Within PET-MAD-S 1.6 (machine-learned potential), Nb2SC MAX phase in P63/mmc is found to have a ΔH_f of -1.0 eV per atom.

MnAg2SiS4 in I-42m, #121 (spins parallel) was studied in PBEsol, where its volume per atom equals 21 Å³ per atom.